First-principles data

1. Ta$_{4}$RuC$_{2}$ (Cmcm, orthorhombic): r²SCAN colour CIELAB (L*) 78, colour CIELAB (a*) -3, colour CIELAB (b*) 3, colour CIELAB (C*) 4
2. VPd$_{2}$ (Immm, orthorhombic): r²SCAN colour CIELAB (L*) 83, colour CIELAB (a*) -2, colour CIELAB (b*) -1, colour CIELAB (C*) 2
3. Sc5ZrAu4 (P4/mmm): r²SCAN colour CIELAB (L*) 73, colour CIELAB (a*) 2, colour CIELAB (b*) 11, colour CIELAB (C*) 11
4. LaMgInBi3 (P21/m): r²SCAN+rVV10 colour CIELAB (L*) 78, colour CIELAB (a*) -1, colour CIELAB (b*) -2, colour CIELAB (C*) 3